Compound  Space group  Functional  Remark  Mixing energy relative to PbSn5Se6 and PbSn5S6 in the C2/m structure [meV atom⁻¹]
PbS4Se2Sn5  C2, no. 5  PBE0-1/3  doubtful: it includes the strain energy of another functional's geometry  4.099
PbS5SeSn5  P1, no. 1  PBEsol  doubtful: the cell and its end members may not have kept one structure  3.093